First-principles data

r2SCAN+rVV10 run on rhombohedral Ag4 Sb3 Se8 (R-3m, no. 166) finished: Sb-site Vzz = 3.47 ×10²¹ V/m², quadrupole asymmetry parameter for antimony = 0.07, absolute value of the nuclear quadrupole coupling constant of antimony = 45.6 MHz, frequency of the uppermost Sb NQR line = 13.7 MHz
r2SCAN run on Mg16ZnAl12 (Cm) finished: Zn-site Vzz = 2.07 ×10²¹ V/m², quadrupole asymmetry parameter for zinc = 0.93, absolute value of the nuclear quadrupole coupling constant of zinc = 6.11 MHz, frequency of the uppermost Zn NQR line = 1.63 MHz
r2SCAN run on Péligot's salt (KCrO3Cl) finished: K-site Vzz = 1.54 ×10²¹ V/m², quadrupole asymmetry parameter for potassium = 0.98, absolute value of the nuclear quadrupole coupling constant of potassium = 2.24 MHz, frequency of the uppermost K NQR line = 1.29 MHz, Cr-site Vzz = 5.66 ×10²¹ V/m², quadrupole asymmetry parameter for chromium = 0.11
r2SCAN run on tetragonal Al1 Mn1 Pd1 Rh1 (I-4m2, no. 119) finished: Mn-site Vzz = -0.77 ×10²¹ V/m², quadrupole asymmetry parameter for manganese = 0.00, absolute value of the nuclear quadrupole coupling constant of manganese = 6.16 MHz, frequency of the uppermost Mn NQR line = 1.85 MHz, Rh-site Vzz = 3.93 ×10²¹ V/m², quadrupole asymmetry parameter for rhodium = 0.00
r2SCAN+U run on monoclinic Ag1 Cr2 O7 Sc1 (C2, no. 5) finished: Ag-site Vzz = 8.11 ×10²¹ V/m², quadrupole asymmetry parameter for silver = 0.76, Sc-site Vzz = -1.41 ×10²¹ V/m², quadrupole asymmetry parameter for scandium = 0.18, absolute value of the nuclear quadrupole coupling constant of scandium = 7.50 MHz, frequency of the uppermost Sc NQR line = 1.60 MHz
r2SCAN run on orthorhombic Ag1 Cu1 La3 (Cmcm, no. 63) finished: Cu-site Vzz = -0.90 ×10²¹ V/m², quadrupole asymmetry parameter for copper = 0.05, absolute value of the nuclear quadrupole coupling constant of copper = 4.80 MHz, frequency of the uppermost Cu NQR line = 2.40 MHz, Ag-site Vzz = -1.20 ×10²¹ V/m², quadrupole asymmetry parameter for silver = 0.03
r2SCAN+U run on monoclinic Ba1 F7 Mo1 (P21/c, no. 14) finished: Ba-site Vzz = -9.91 ×10²¹ V/m², quadrupole asymmetry parameter for barium = 0.88, absolute value of the nuclear quadrupole coupling constant of barium = 56.5 MHz, frequency of the uppermost Ba NQR line = 31.7 MHz, Mo-site Vzz = 14.5 ×10²¹ V/m², quadrupole asymmetry parameter for molybdenum = 0.36
r2SCAN+rVV10 run on monoclinic Ag1 I1 In2 Po3 (Cm, no. 8) finished: Ag-site Vzz = -4.38 ×10²¹ V/m², quadrupole asymmetry parameter for silver = 0.06, I-site Vzz = 45.2 ×10²¹ V/m², quadrupole asymmetry parameter for iodine = 0.64, absolute value of the nuclear quadrupole coupling constant of iodine = 751 MHz, frequency of the uppermost I NQR line = 211 MHz
r2SCAN run on TiWN2 (P4/mmm) finished: Ti-site Vzz = 1.18 ×10²¹ V/m², quadrupole asymmetry parameter for titanium = 0.00, absolute value of the nuclear quadrupole coupling constant of titanium = 7.04 MHz, frequency of the uppermost Ti NQR line = 1.51 MHz, W-site Vzz = -8.32 ×10²¹ V/m², quadrupole asymmetry parameter for tungsten = 0.00
r2SCAN run on orthorhombic Ru2 Sc2 Zr1 (Cmmm, no. 65) finished: Sc-site Vzz = 1.30 ×10²¹ V/m², quadrupole asymmetry parameter for scandium = 0.42, absolute value of the nuclear quadrupole coupling constant of scandium = 6.89 MHz, frequency of the uppermost Sc NQR line = 1.45 MHz, Zr-site Vzz = -2.91 ×10²¹ V/m², quadrupole asymmetry parameter for zirconium = 0.14
r2SCAN run on cubic Au1 In2 Na3 (Fd-3m, no. 227) finished: Na-site Vzz = 1.15 ×10²¹ V/m², quadrupole asymmetry parameter for sodium = 0.62, absolute value of the nuclear quadrupole coupling constant of sodium = 2.90 MHz, frequency of the uppermost Na NQR line = 1.54 MHz, In-site Vzz = -0.65 ×10²¹ V/m², quadrupole asymmetry parameter for indium = 0.00
r2SCAN+rVV10 run on AcTeCl (P4/nmm) finished: Ac-site Vzz = -3.44 ×10²¹ V/m², quadrupole asymmetry parameter for actinium = 0.00, Te-site Vzz = -9.31 ×10²¹ V/m², quadrupole asymmetry parameter for tellurium = 0.00, Cl-site Vzz = 3.68 ×10²¹ V/m², quadrupole asymmetry parameter for chlorine = 0.00
r2SCAN run on VMo2Al (Ama2) finished: V-site Vzz = 2.43 ×10²¹ V/m², quadrupole asymmetry parameter for vanadium = 0.27, absolute value of the nuclear quadrupole coupling constant of vanadium = 3.05 MHz, frequency of the uppermost V NQR line = 0.650 MHz, Al-site Vzz = -0.25 ×10²¹ V/m², quadrupole asymmetry parameter for aluminum = 0.86
r2SCAN+U run on rhombohedral Ac1 B4 Cr3 O12 (R32, no. 155) finished: Cr-site Vzz = 1.40 ×10²¹ V/m², quadrupole asymmetry parameter for chromium = 0.23, absolute value of the nuclear quadrupole coupling constant of chromium = 5.09 MHz, frequency of the uppermost Cr NQR line = 2.57 MHz, Ac-site Vzz = -14.7 ×10²¹ V/m², quadrupole asymmetry parameter for actinium = 0.00
r2SCAN run on tetragonal Co1 Ga7 La2 (P-4m2, no. 115) finished: La-site Vzz = -4.63 ×10²¹ V/m², quadrupole asymmetry parameter for lanthanum = 0.51, absolute value of the nuclear quadrupole coupling constant of lanthanum = 23.1 MHz, frequency of the uppermost La NQR line = 4.81 MHz, Co-site Vzz = -5.73 ×10²¹ V/m², quadrupole asymmetry parameter for cobalt = 0.04
r2SCAN+rVV10 run on orthorhombic KCaAsO4·8H2O (Amm2, no. 38) finished: K-site Vzz = -1.69 ×10²¹ V/m², quadrupole asymmetry parameter for potassium = 0.82, absolute value of the nuclear quadrupole coupling constant of potassium = 2.47 MHz, frequency of the uppermost K NQR line = 1.37 MHz, Ca-site Vzz = 1.64 ×10²¹ V/m², quadrupole asymmetry parameter for calcium = 0.40